{"formula": "platinum chromium oxide (PtCr2O6)", "sg": "Pnnm, no. 58", "xc": "hybrid DFT (HSE06)", "calculated minimum direct energy gap [eV]": 1.05}
{"formula": "Cu2AsO5", "sg": "Cmcm, no. 63", "xc": "DFT (r2SCAN)", "calculated minimum direct energy gap [eV]": 0.31}
{"formula": "zirconium tin selenide (ZrSn2Se4)", "sg": "Pbam, no. 55", "xc": "hybrid DFT (HSE06)", "calculated minimum direct energy gap [eV]": 1.06, "calculated E_g^SOC [eV]": 0.99, "calculated E_g^dir (with SOC) [eV]": 1.03}
{"formula": "Pb2EuS3", "sg": "P-3m1", "xc": "hybrid DFT (HSE06)", "calculated minimum direct energy gap [eV]": 1.02}
{"formula": "Pd2Sr3RaO4F4", "sg": "P4mm, no. 99", "xc": "hybrid DFT (HSE06)", "calculated minimum direct energy gap [eV]": 1.70}
{"formula": "Cs3(HPO4)(H2PO4)", "sg": "Cm", "xc": "DFT (r2SCAN)", "calculated minimum direct energy gap [eV]": 5.52}
{"formula": "C18H13NO4", "sg": "P-1, no. 2", "xc": "hybrid DFT (HSE06)", "calculated minimum direct energy gap [eV]": 3.69, "calculated E_g^SOC [eV]": 3.65}
{"formula": "AgPS2", "sg": "C2/c, no. 15", "xc": "hybrid DFT (HSE06)", "calculated minimum direct energy gap [eV]": 2.59, "calculated E_g^SOC [eV]": 2.34}
{"formula": "Na2Zn2O3", "sg": "P43212", "xc": "hybrid DFT (HSE06)", "calculated minimum direct energy gap [eV]": 2.94, "calculated E_g^SOC [eV]": 2.94}
{"formula": "MnGeO2", "sg": "P2_1, no. 4", "xc": "r2SCAN+U+rVV10", "calculated minimum direct energy gap [eV]": 2.01}
{"formula": "In2Te2Se", "sg": "Cc, no. 9", "xc": "GW (G0W0 from r2SCAN)", "calculated minimum direct energy gap [eV]": 1.91, "spectral weight of the quasiparticle peak at the VBM": 0.75, "QP renormalization factor Z_CBM": 0.78, "calculated E_g^SOC [eV]": 1.75, "calculated E_g^dir (with SOC) [eV]": 1.75}
{"formula": "C12H14N2O3", "sg": "P-1, no. 2", "xc": "hybrid DFT (HSE06)", "calculated minimum direct energy gap [eV]": 2.77, "calculated E_g^SOC [eV]": 2.74}
{"formula": "Sr2PN3", "sg": "Cmcm, no. 63", "xc": "hybrid DFT (HSE06)", "calculated minimum direct energy gap [eV]": 3.07, "calculated E_g^SOC [eV]": 2.83}
{"formula": "MgBF5", "sg": "C2/c, no. 15", "xc": "hybrid DFT (HSE06)", "calculated minimum direct energy gap [eV]": 9.96, "calculated E_g^SOC [eV]": 9.92}
{"formula": "InAgTeS4", "sg": "Imma, no. 74", "xc": "hybrid DFT (HSE06)", "calculated minimum direct energy gap [eV]": 1.49, "calculated E_g^SOC [eV]": 1.16, "calculated E_g^dir (with SOC) [eV]": 1.43}
{"formula": "CsGe2VBr8", "sg": "P-3, no. 147", "xc": "hybrid DFT (HSE06)", "calculated minimum direct energy gap [eV]": 2.15}